DFT results

TASK run on C on O's site with added H near the interface of amorphous SiO2 on β-Ga2O3(-201), interface 1, 3.2 Å deep in β-Ga2O3 (remark: one site in one model; a metastable level in HSE06; the passivant doesn't stay bonded at the defect; its depth differs with its charge; the same calculation in HSE06 missed its lab check) finished: transition level above valence band of β-Ga2O3 (0/-1) = 1.72 eV
TASK run on interstitial H near the interface of non-crystalline Al2O3 on β-Ga2O3(-201), 0.2 Å into the β-Ga2O3 from interface 1, bonded to 1 O at charge +1, bonded to 3 Al at charge -1 (remark: one site in one model; a metastable level in HSE06; the same calculation in HSE06 missed its lab check) finished: transition level above valence band of β-Ga2O3 (0/-1) = 2.04 eV